Calculated properties

DFT-r2SCAN predicts that TaNb6Sb [Pm-3] has a DOS at the Fermi level of 0.44 per eV per atom.
DFT-r2SCAN gives Zn3CuSc [P21/m] a DOS at the Fermi level of 0.38 per eV per atom.
DFT-r2SCAN predicts that AuPd9Sc2 [P4/mmm] has a DOS at the Fermi level of 0.87 per eV per atom.
DFT-r2SCAN predicts that In12Pd6Ba [R-3m] has a DOS at the Fermi level of 0.41 per eV per atom.
DFT-r2SCAN gives SnPt6Y2 [C2/m] a DOS at the Fermi level of 0.40 per eV per atom.
DFT-r2SCAN gives PtRhTaTi [I-4m2] a DOS at the Fermi level of 0.62 per eV per atom.
DFT-r2SCAN gives Pd3IrGe2 [Ibam] a DOS at the Fermi level of 0.35 per eV per atom.
DFT-r2SCAN predicts that Ru7Np4Ge6 [Im-3m] has a DOS at the Fermi level of 0.50 per eV per atom.
DFT-r2SCAN gives Al5Ga4Ag [C2/m] a DOS at the Fermi level of 0.31 per eV per atom.
DFT-r2SCAN predicts that V5Si2P [I4/mcm] has a DOS at the Fermi level of 0.73 per eV per atom.
DFT-r2SCAN gives CuAu6Al [I4/mmm] a DOS at the Fermi level of 0.23 per eV per atom.
DFT-r2SCAN gives GaRh2LaP [P4/nmm] a DOS at the Fermi level of 0.68 per eV per atom.
DFT-r2SCAN predicts that Mn2VTa [Pmma] has a DOS at the Fermi level of 0.51 per eV per atom.
DFT-r2SCAN gives Y4RhSb [P21/m] a DOS at the Fermi level of 0.80 per eV per atom.
DFT-r2SCAN gives Mg3Cu4 [I4/mmm] a DOS at the Fermi level of 0.31 per eV per atom.
DFT-r2SCAN predicts that Co2GeAs [P21/c] has a DOS at the Fermi level of 0.20 per eV per atom.